Crystal  Case  Functional  Remark  Closest bonding distance of adsorbate Ga to surface N [Å]  Minimum H-bond length, surface N-H···Cl (H···acceptor distance) [Å]  Maximum change in Ga–Cl bond length upon adsorption [Å]
GaCl$_3$ on the TiN(111) surface passivated by a complete layer of NH where the next N layer would be  coverage 1.08 per nm², intact  r2SCAN+rVV10  an idealized termination  1.95  2.31  0.112
GaCl$_3$/β-Si$_3$N$_4$(0001) with 6.0 NH$_2$ and 6.0 NH per nm²  coverage 0.67 per nm², intact  r2SCAN+rVV10  -  1.97  2.60  0.074